Simulation summary

[r²SCAN molecular dynamics] initially clean asymmetric-dimer Ge(100)-p(2×2) with O added to a coverage of 3.1 × 10¹⁴ atoms/cm², recoil ejection of O from the surface, O sitting 0.13 Å below the top atom, 2-fold coordinated to substrate Ge, kicked straight out along the normal, lateral cell area 1.28 nm², 0 K (remark: not checked against measurements): estimated final outward KE of ejected O following a recoil of 7.963 eV = 0.18 eV, estimated final outward KE of ejected O following a recoil of 9.917 eV = 2.46 eV
[r²SCAN molecular dynamics] bare rutile TiO2(110), recoil ejection of O from the surface, kick along the outward normal to the O atom, which has 3 O-Ti bonds to the surface and lies 1.11 Å below the highest atom, 1.15 nm² cell at 0 K (remark: not checked against measurements): estimated final outward KE of ejected O following a recoil of 11.02 eV = 0.52 eV, estimated final outward KE of ejected O following a recoil of 12.87 eV = 2.59 eV